First-principles data

| formula | system | functional | remark | result |
|---|---|---|---|---|
| a-Ta₂O₅ functionalized with OH at 4.7 groups/nm² | N atom (in C4H12N2Ti; bonded to 2 C and Ti; one of 2 alike) of the adsorbed product of the step O-H* + O-Ti(NMe2)3* → (O)2Ti(NMe2)2* + HNMe2 (earlier: Ti(NMe2)4 binds at O-H and loses NMe2 as HNMe2), coverage 0.79 per nm² | PBEsol ΔSCF on r2SCAN+rVV10 geometries | its lab check passed, but had no case like this; one small patch, and a learned potential made the glass; the surface is metastable, as it has a lower form; the product may have lower forms | EB(N 1s) (adsorbate-free surface E_vac = 0, calibrated to one experimental line) 402.47 eV |
| dimerized Ge(100) (2×1) fully covered by OH/H pairs, one per dimer, with the OH groups in line along one side of the row | N atom (in C8H25HfN4; bonded to 2 C and Hf; one of 2 alike) of reacted Hf(NMe2)4 (turned into C8H26HfN4O (with H2O from the slab, on Ge and O)), coverage 0.78 per nm² | HSE06 ΔSCF on r2SCAN+rVV10 geometries | its lab check passed, but had no case like this; other products may be lower | EB(N 1s) (adsorbate-free surface E_vac = 0, calibrated to one experimental line) 401.71 eV |
| Si0.5Ge0.5(100), with OH on each dimer's Si and H on its Ge, on alternate sides of the row | N atom (in F2N; bonded to 2 F, and to Ge of the surface) of reacted NF3 (split into F2N (on Ge) and F (on Si)), coverage 0.82 per nm² | r2SCAN ΔSCF on r2SCAN+rVV10 geometries | one random arrangement of the alloy; other products may be lower; less sure, as electrons probably drifted into a level that the hole pulls down | EB(N 1s) (adsorbate-free surface E_vac = 0, calibrated to one experimental line) 406.22 eV |
| clean monoclinic HfO₂(1̄11) slab | N atom (in C2H6N; bonded to 2 C, and to Hf of the surface) of the adsorbed product of the step Sn(NMe2)4 → Sn(NMe2)3* + NMe2*, coverage 0.76 per nm² | r2SCAN ΔSCF on r2SCAN+rVV10 geometries | its lab check passed, but had no case like this; the product may have lower forms | EB(N 1s) (adsorbate-free surface E_vac = 0, calibrated to one experimental line) 402.13 eV |
| clean TiN(100) | surface N atom (bonded to 5 Ti, and to Si of the adsorbate; 0.1 Å above the adsorbate-free surface's top heavy atom) beside the adsorbed product of the step SiH3(NSi2H6) → SiH3* + NSi2H6*, coverage 0.86 per nm² | r2SCAN ΔSCF on r2SCAN+rVV10 geometries | its lab check passed, but had no case like this; the program warned about the relaxation's electronic state; the product may have lower forms | binding energy of the N 1s photoemission line (zero at the Fermi level, calibrated using one measured line) 397.69 eV; N 1s binding energy shift relative to the substrate peak 0.47 eV; initial-state term of ΔEB(N 1s) relative to the substrate line 0.14 eV; screening component of the substrate-referenced nitrogen 1s binding-energy shift 0.33 eV |
| bare GaN(10-10) | surface N atom (bonded to 3 Ga, and to W of the adsorbate; 0.1 Å above the adsorbate-free surface's top heavy atom) beside intact adsorbed WF6, coverage 1.01 per nm² | HSE06 ΔSCF on r2SCAN+rVV10 geometries | its lab check passed, but had no case like this; partly dissociated, with a bond stretched by over 18% | EB(N 1s) (adsorbate-free surface E_vac = 0, calibrated to one experimental line) 402.77 eV; N 1s binding energy shift relative to the substrate peak 0.98 eV |
| TiN(001)/m-ZrO₂(010)/TiN(001) (+5.5 O/nm²) | N atom (bonded to 4 Ti at 1.94 to 2.29 Å and 1 La at 2.40 Å; bonded to the added La; 0.3 Å into the electrode from the electrode's outer plane) at La on Ti's site (0.6 Å outside the electrode's outer plane) in a stack | r2SCAN ΔSCF | atoms' shifts narrowly missed their lab check; one small model of the interface | N 1s CEBE (zero at EF, scale calibrated to one measured line) 396.02 eV; N 1s XPS chemical shift from the mean line of the electrode interior in the defect-free stack -1.16 eV |
| β-Ga₂O₃ (010) surface without adsorbates | N atom (in C2H6N; bonded to 2 C, and to Ga of the surface) of reacted SiH(NMe2)3 (split into C4H12N2Si (on Ga and O), H (on Ga) and C2H6N (on Ga)), coverage 0.73 per nm² | PBEsol ΔSCF on r2SCAN+rVV10 geometries | its lab check passed, but had no case like this; the surface is metastable, as it has a lower form; other products may be lower | EB(N 1s) (adsorbate-free surface E_vac = 0, calibrated to one experimental line) 403.78 eV |
| orthorhombic Hf0.5Zr0.5O2 between TiN(111) electrodes with 5.6 more O per nm² | N atom (bonded to 6 Ti at 2.05 to 2.14 Å; 3.0 Å from the defect's centre; 1.1 Å into the electrode from the electrode's outer plane that the polarization points towards) at C on N's site (1.1 Å into the electrode from the electrode's outer plane that the polarization points towards) in a stack | r2SCAN ΔSCF | atoms' shifts narrowly missed their lab check; one small model of the interface; the oxide has a head-to-head domain wall | N 1s CEBE (zero at EF, scale calibrated to one measured line) 397.54 eV; N 1s XPS chemical shift from the mean line of the electrode interior in the defect-free stack 0.57 eV |
| bare (111)-oriented platinum surface | N atom (in C2H6N; bonded to 2 C, and to 2 Pt of the surface) of the adsorbed product of the step Hf(NMe2)4 → Hf(NMe2)3* + NMe2*, coverage 0.94 per nm² | RPBE ΔSCF on r2SCAN+rVV10 geometries | its lab check passed, but had no case like this; the program warned about the relaxation's electronic state; the product may have lower forms | binding energy of the N 1s photoemission line (zero at the Fermi level, calibrated using one measured line) 398.64 eV |
| β-Si₃N₄ (0001) with surface densities of 6.0 nm⁻² for NH₂ and 6.0 nm⁻² for NH | surface N atom (bonded to 3 H and Si; donating an H bond to N, donating 2 H bonds to O; level with the adsorbate-free surface's top heavy atom) beside reacted trifluoroacetylacetone (enol) (split into C5H4F3O2 (with no bond to the surface) and H (on N)), coverage 0.67 per nm² | PBEsol ΔSCF on r2SCAN+rVV10 geometries | its lab check passed, but had no case like this; other products may be lower | EB(N 1s) (adsorbate-free surface E_vac = 0, calibrated to one experimental line) 403.89 eV; N 1s binding energy shift relative to the substrate peak 3.34 eV |
| Mo(110) with one threefold-site O atom per two top-layer Mo atoms (2×1 periodicity) | N atom (in C8H21N2Si; bonded to 2 C and Si; one of 2 alike) of reacted SiH2(NEt2)2 (split into C8H21N2Si (on O) and H (on Mo)), coverage 0.55 per nm² | PBEsol ΔSCF on r2SCAN+rVV10 geometries | its lab check passed, but had no case like this; other products may be lower | binding energy of the N 1s photoemission line (zero at the Fermi level, calibrated using one measured line) 398.23 eV |
| TiN(001)–amorphous SiO₂–TiN(001) junction with O added at an areal density of 1.7 nm⁻² | N atom (bonded to 4 Ti at 1.95 to 2.08 Å; 2.2 Å from the defect's centre; in the electrode's outer plane) at a Ti vacancy (in the electrode's outer plane) in a stack | PBEsol ΔSCF on r2SCAN geometries | atoms' shifts narrowly missed their lab check; one small model of the interface | N 1s CEBE (zero at EF, scale calibrated to one measured line) 396.35 eV; N 1s XPS chemical shift from the mean line of the electrode interior in the defect-free stack -1.09 eV; initial-state term of the N 1s XPS chemical shift, measured from the mean peak position within the electrode of the model without the defect -0.98 eV; screening term of ΔBE(N 1s) vs. avg. BE inside the electrode without the defect -0.11 eV |
| (2×1)-reconstructed Si(100) surface with each dimer atom capped by one F | N atom (bonded to 2 C and Ta; one of 4 alike) of intact adsorbed Ta(NMe2)5, coverage 0.85 per nm² | r2SCAN ΔSCF on r2SCAN+rVV10 geometries | its lab check passed, but had no case like this; at best metastable, as a reacted form is lower | EB(N 1s) (adsorbate-free surface E_vac = 0, calibrated to one experimental line) 403.78 eV |
| α-cristobalite SiO₂(101) surface with 2.4 OSi(CH3)3 and 2.4 OH groups per nm² | N atom (in a molecule with no bond to the surface; bonded to 2 C and Hf; one of 4 alike) of intact adsorbed Hf(NEtMe)4, coverage 0.61 per nm² | HSE06 ΔSCF on r2SCAN+rVV10 geometries | its lab check passed, but had no case like this; one of several forms of this termination | EB(N 1s) (adsorbate-free surface E_vac = 0, calibrated to one experimental line) 402.14 eV |
| hydroxylated (0001)-oriented α-Al₂O₃ slab with 5.1 singly coordinated and 5.1 bridging OH groups per nm² | N atom (bonded to 2 H and C, and to Al of the surface; donating an H bond to O) of intact adsorbed aniline, coverage 0.73 per nm² | r2SCAN ΔSCF on r2SCAN+rVV10 geometries | at best metastable, as a reacted form is lower; a bond of the surface opens | EB(N 1s) (adsorbate-free surface E_vac = 0, calibrated to one experimental line) 406.57 eV |